PET-OMAD-S (machine-learned potential) gives AlMg6Zn (space group P4/mmm) an elastic stiffness coefficient c44 of 25.47 GPa, a VRH Poisson's ratio of 0.278, a polycrystalline P-wave velocity of 5.241 km s⁻¹, an aggregate shear-wave velocity V_S of 2.908 km s⁻¹ and a Debye characteristic temperature from elastic data of 354.5 K.
DFT-HSE06 predicts that Cu5Zn4In (space group P4/mmm) (-1.6% uniaxial strain along [110]) has an electronic density of states near the Fermi level (within about 0.2 eV) of 0.192 states/eV per atom, a strain-induced change in total energy of 1.533 meV/atom and a uniaxial normal stress (compression negative) of -2.103 GPa.